Computed values

- SrBeUN3 in P2_1/m, monoclinic: r2SCAN shifted to the HSE06 gap index of refraction at 589 nm for light polarized 36° from the c-axis 2.27, principal refractive index at 589 nm (52° from a) 2.57, refractive index at 589 nm in a direction 21° from the b axis 2.57
- Ni2Rh7Ir2 in P-1, triclinic: r2SCAN V/N 13.3 Å³ per atom